r2SCAN run on SrIr3Si7 [R-3c] finished: resistivity–mean free path product along the worst axis = 54.4 ×10⁻¹⁶ Ω m²
r2SCAN run on CeCoIn5 [P4/mmm] finished: resistivity–mean free path product along the worst axis = 26.8 ×10⁻¹⁶ Ω m²
r2SCAN run on Hf4C2BiAs [P-6m2] finished: resistivity–mean free path product along the worst axis = 66.1 ×10⁻¹⁶ Ω m²
r2SCAN run on Th2CP [R-3m] finished: resistivity–mean free path product along the worst axis = 18.8 ×10⁻¹⁶ Ω m²